Calculated properties

reaction of Nb(OH)F4 with H2O to form Nb(OH)2F3 and HF in the gas phase by ωB97X-D3(BJ) => singlet TS entropy relative to isolated reactants (T = 298 K, p = 1 bar) -158.7 J/(mol K), ZPE correction to the singlet barrier height measured from the isolated reactants 4.7 kJ mol⁻¹
single V atom on freestanding 1H-phase WSe2 monolayer with both Se atoms removed from each of two neighbouring columns by HSE06+rVV10 on r²SCAN+rVV10 geometries (remark: not checked against measurements; leaving the opening costs more) => trans-sheet penetration energy barrier measured from the as-landed position 1.19 eV
clean monoclinic HfO2(-111) surface, one impact of a neutral 25 eV O atom, along the surface normal, aiming point 0.1 Å from the uppermost Hf atom, trajectory missing O at the top by 1.69 Å and Hf 0.9 Å below the top by 0.10 Å, 0 K slab, at the instant of maximum force on the projectile by r²SCAN molecular dynamics (remark: one trajectory, not a mean) => total force on the impinging particle 98.0 eV/Å, instantaneous distance of the projectile from the nearest hafnium atom 1.22 Å, depth z of the projectile (z = 0 at the topmost host atom, z > 0 below) -0.29 Å, E_k(projectile) 0.64 eV
beta-gallium oxide in C2/m, substitutional Sn impurity at the Ga site complexed with a substitutional Zn impurity at the Ga site (Sn_Ga–Zn_Ga), charge +1, spin 1/2, on the Ga site with 4 O at a mean 1.84 Å and the Ga site with 6 O at a mean 2.00 Å, about Cs symmetry, nucleus: O with 2 Ga at 1.80 to 1.88 Å and 1 Zn at 1.87 Å, 2.99 Å from the atom with the most spin, mean of 2 alike by hybrid DFT (HSE06) => isotropic part of the ¹⁷O hyperfine tensor -2.28 MHz, anisotropic part b of the ¹⁷O hyperfine interaction (A∥ = a_iso + 2b) -3.70 MHz, ¹⁷O quadrupolar coupling constant C_Q 6.21 MHz, η 0.40, Voronoi atomic spin population ρ 0.019 electrons, l = 1 component of the spin population in the atom's PAW sphere 0.018 electrons
bare wurtzite ZnO(10-10), surface Zn atom (bonded to 3 O, and to N of the adsorbate; 0.3 Å above the adsorbate-free surface's top heavy atom) beside the adsorbed product of the step SiH3* → SiH2* + H* (earlier: SiH3(NiPr2) dissociates at its bond to NiPr2), coverage 0.75 per nm² by PBEsol ΔSCF on r²SCAN+rVV10 geometries (remark: its lab check passed, but had no case like this; its calibration, in a metal, may not carry over; the product may have lower forms) => Zn 2p3/2 core-level binding energy (CLBE, from the surface's pre-adsorption vacuum level, aligned to one measured peak) 1026.77 eV
gas-phase reaction IrI3 + NH3 → IrI2(NH2) + HI by transition-state theory on CCSD(T)//PBE0-D3(BJ) (remark: not checked against measurements; a ground state's spin is unsure; the program warned about an electronic state; the products need a change of spin; the barrier from the reactants' complex may be much higher) => common logarithm of the pseudo-unimolecular rate constant in s⁻¹ at 200 °C with the co-reactant at 100 Pa -3.8, common logarithm of the pseudo-unimolecular rate constant in s⁻¹ at 300 °C with the co-reactant at 100 Pa -2.7, common logarithm of the pseudo-unimolecular rate constant in s⁻¹ at 400 °C with the co-reactant at 100 Pa -1.8
clean (110) surface of InP, reaction CBr4(g) → CBr3* + Br* (dissociative adsorption; CBr3 goes to the P atom and Br to the In atom) at two top atoms that face each other across a trough (bare In and bare P), A = 1.47 nm² per surface cell by RPBE//r²SCAN+rVV10 (remark: not checked against measurements; its electronic state is in doubt; other bonds change too) => energy change on going from the separated reactants to the product -0.49 eV
F-covered AlN(0001) (3 F per 4 topmost Al), O atom (bonded to H and C, and to Al of the surface; donating an H bond to F) of intact adsorbed acetylacetone (enol), adsorbed at a surface density of 1.00 × 10¹⁴ per cm² by PBEsol ΔSCF on r²SCAN+rVV10 geometries (remark: not checked against measurements; the slab has an unscreened polarization field; a bond of the surface opens) => core-level O 1s binding-energy shift relative to O bonded to H and C in gaseous Hacac 1.74 eV
HfO2:Sn (Pca2₁, Sn on 6.25% of cation sites), (111) film with ε_xx = ε_yy = -2% in the film plane, one Hf30Sn2O64 SQS supercell, homogeneous reversal, former spacer layers carrying the polarization afterwards and former polar layers acting as spacers by r²SCAN+rVV10 (remark: not checked against measurements) => E_reversed − E_initial (dopants fixed in place) 0.0 meV per formula unit, spontaneous polarization P_s (half the switched charge along c) 57.3 μC/cm², out-of-plane spontaneous polarization 34.2 μC/cm²
amorphous Al2O3 on amorphous InGaZn4O7, In atom (bonded to 6 O at 2.04 to 2.25 Å; 2.6 Å from the defect's centre; 2.0 Å into the amorphous InGaZn4O7 from the interface) at interstitial H (charge +1; 2.1 Å into the amorphous InGaZn4O7 from the interface) in a stack by r²SCAN ΔSCF on HSE06 geometries (remark: atoms' shifts narrowly missed their lab check; one small model of the interface) => E_B − ⟨E_B⟩ for In 3d (average taken inside the amorphous InGaZn4O7 without the defect) 0.19 eV
a-InGaZnO4 cooled at a rate of 270 × 10¹² K/s, O atom (of those within 4 Å) whose 1s level changes most at an O vacancy (charge 0) by LAK with a full core hole on r²SCAN geometries (remark: such values missed their lab check; a learned potential made the glass; some sites may ionize in a larger cell; some sites aren't minima in HSE06; some sites include a lasting rearrangement of the glass) => O K-edge absorption onset averaged over the 3 sites bonded to 2 In and 2 Zn (0.25 Mb threshold, 1 eV broadening, calibrated to the measured ZnO peak) 531.36 eV, mean O K-edge absorption onset over the 4 sites bonded to 3 In (cross-section threshold 0.25 Mb, 1 eV broadening, calibrated to the measured ZnO peak) 530.88 eV, mean O K-edge absorption onset over the 3 sites bonded to 1 In, 1 Ga and 1 Zn (cross-section threshold 0.25 Mb, 1 eV broadening, calibrated to the measured ZnO peak) 531.19 eV, mean O K-edge centroid energy for 32 sites (528–548 eV window, 1 eV broadening, calibrated against the experimental ZnO peak) 538.44 eV, min E_centroid across 32 sites for O K-edge XAS (528–548 eV, 1 eV broadening, calibrated on the measured ZnO peak) 537.86 eV, center of gravity of the O K-edge absorption spectrum between 528 and 548 eV (broadened by 1 eV, calibrated against the measured peak of ZnO, highest of 32 sites) 538.93 eV
polar orthorhombic (Pca21) ZrO2 with Tm on 6.25% of the cation sites and compensating vacancies on 1.56% of the O sites, stress-free, one quasi-random Zr30Tm2O63 cell by hybrid DFT (HSE06) (remark: not checked against measurements) => mean electronic dielectric constant 4.61
an O vacancy with added N near the interface of SiO2 on the polar faces of 4H-SiC, 0.7 Å into the amorphous SiO2 from interface 2, the C face, (000-1), of 4H-SiC against SiO2 by HISS (remark: one site in one model; shallow levels aren't counted) => thermodynamically stable charge state with E_F at the 4H-SiC valence band maximum 1 e, stable defect charge in the n-type limit (E_F = E_CBM) of 4H-SiC -1 e
hexagonal gallium nitride, substitutional Al impurity at the Ga site complexed with a substitutional In impurity at the Ga site (Al_Ga–In_Ga), charge 0, atom: In with 4 N at 2.11 Å, part of the defect by PBEsol ΔSCF on r²SCAN geometries (remark: such values missed their lab check, which had only other elements) => In 3d XPS chemical shift vs. In on the Ga site (q = 0) 0.02 eV
diamond-cubic Ge in Fd-3m, Bi on Ge's site next to S on Ge's site, at the measured lattice, charge 0, spin 1/2, about Cs symmetry, nucleus: Ge with 3 Ge at 2.43 to 2.45 Å and 1 Bi at 2.72 Å, 6.18 Å from the atom with the most spin by hybrid DFT (HSE06) (remark: this charge is never the stable one; sensitive to the k-mesh) => Voronoi atomic spin population ρ 0.023 electrons, s-orbital spin population in the atom's PAW sphere 0.007 electrons, l = 1 component of the spin population in the atom's PAW sphere 0.009 electrons
α-AlF3 (11-20), ligand transfer F* + BCl3 → Cl* + BFCl2, which hands Cl to a top Al atom (originally bonded to 5 F), surface area of 1.39 nm² per cell by transition-state theory on rev-vdW-DF2//r²SCAN+rVV10 (remark: r2SCAN+rVV10 missed its lab check on barriers; a lower path may exist; the products lie above the transition state) => log10 of the unimolecular rate constant in s⁻¹ at 150 °C, adsorbed state to transition state 9.7, log10 of the unimolecular rate constant in s⁻¹ at 250 °C, adsorbed state to transition state 10.5, log10 of the unimolecular rate constant in s⁻¹ at 350 °C, adsorbed state to transition state 11.0
rock-salt AlN co-doped with 12.5 at.% Mg and 12.5 at.% Zr (cation basis), cell and ions relaxed to zero stress, single Al36Mg6Zr6N48 SQS cell by HSE06 on r²SCAN+rVV10 geometries (remark: not checked against measurements) => valence band top measured from that of the wurtzite phase, using anion alignment 0.14 eV, conduction band minimum relative to that of the wurtzite phase, anion-aligned -0.27 eV
tetragonal (P42/nmc) phase of ZrO2 doped with Ba on 6.25% of cation sites, with 3.12% of the O sites vacant for charge compensation, polar-phase (111) in-plane lattice, ε_∥ = 0%, this phase in its lowest-energy epitaxial orientation, single quasirandom Zr30Ba2O62 supercell by r²SCAN+rVV10 (remark: this method missed its lab check; the tetragonal cell is distorted, and is tetragonal only on average) => energy referenced to the polar Pca21 film -13.7 meV per formula unit
a shorted capacitor of wurtzite Al0.67Sc0.33N (0001) on Al(111) and under Ru(0001), 8 cation planes thick, ordered alloy with zigzag chains of the rarer cation, fcc Al and hcp Ru strained to fit the film, abrupt single-domain model, polarized toward the top interface by RPBE on r²SCAN+rVV10 geometries (remark: the same calculation in HSE06 missed its lab check; an electrode reconstructed) => electron Schottky barrier height with polarization pointing away from the interface 0.97 eV, n-type Schottky barrier with polarisation pointing towards the interface 1.65 eV, p-type Schottky barrier with polarisation pointing away from the interface 2.13 eV, hole Schottky barrier height with polarization pointing toward the interface 1.45 eV
originally unterminated anatase TiO2(001) in which 7.0 oxygen atoms per nm² have each been exchanged for 2 fluorine, surface area of 1.28 nm² per cell by HSE06//r²SCAN+rVV10 (remark: the starting surface has a lower form) => valence band edge of the top half of the slab, referenced to the vacuum level -10.28 eV, local LUMO energy in the slab's upper half (vacuum level as zero) -6.35 eV
hydroxylated monoclinic ZrO2 (-111) with a bridging OH density of 4.5 nm⁻², reaction O-H* + Si2Cl6 → O-Si(SiCl3)Cl2* + HCl (first ligand exchange; SiCl3 = trichlorosilyl), in-plane supercell area of 1.33 nm² by HSE06-D3(BJ)//r²SCAN+rVV10 (remark: the saddle covers only part of the step) => theoretical band gap E_g of the thin slab with surface states at the transition-state geometry 4.19 eV
the W adatom on Si-terminated C11b WSi2(112), top atoms shifted to the lowest form found in the cut's own cell by RPBE + transition-state theory with r²SCAN vibrations (remark: the same calculation in r2SCAN missed its lab check on pure metals' adatoms; its lowest form is W on Si's site plus Si adatom; a lower path may exist; may depend on the cell's size; uses lower magnetic states in which it wasn't relaxed; this form of the face wouldn't be stable in equilibrium) => log10 of the single-defect diffusivity in the [11-1] direction in cm² s⁻¹ at 300 °C -13.2
dissociation of adsorbed CCHCHCHCHC into adsorbed CCHCHCCHC and H on the Al/Ru-terminated RuAl(110) surface by harmonic transition-state theory on RPBE//rev-vdW-DF2 => log10 of the forward rate coefficient in s⁻¹ at 200 °C 5.6, log10 of the forward rate coefficient in s⁻¹ at 300 °C 7.0, log10 of the forward rate coefficient in s⁻¹ at 400 °C 7.9, 300 °C reverse rate constant per site at unit coverages, log10(k/s⁻¹) 7.8
gaseous WHEt5, name: pentaethylhydridotungsten by PBE0-D3(BJ)//ωB97X-D3(BJ) (remark: not checked against measurements) => IP_vert 8.08 eV, adiabatic IE with rearrangement upon ionization 5.40 eV, vertical first electron affinity 0.28 eV, adiabatic electron affinity (AEA) for forming the rearranged anion 1.02 eV, vertical detachment energy of the rearranged anion 1.53 eV